Computed values

Task: estimate the DFT (r2SCAN) result for Cu₂PdBa₂ [C2/m].
Answer: intraband plasma frequency 2.70 eV, root-mean-square Fermi velocity 3.98 ×10⁵ m/s, product of resistivity and mean free path 28.7 ×10⁻¹⁶ Ω m², minimum plasma energy ħω_p 2.30 eV, maximum plasma frequency 3.09 eV and ρλ along the most favorable axis 21.4 ×10⁻¹⁶ Ω m²

Task: estimate the DFT (r2SCAN) result for Al₂NiCa [Cmcm].
Answer: intraband plasma frequency 4.63 eV, root-mean-square Fermi velocity 5.83 ×10⁵ m/s, product of resistivity and mean free path 13.9 ×10⁻¹⁶ Ω m², minimum plasma energy ħω_p 3.77 eV, maximum plasma frequency 5.13 eV and ρλ along the most favorable axis 11.8 ×10⁻¹⁶ Ω m²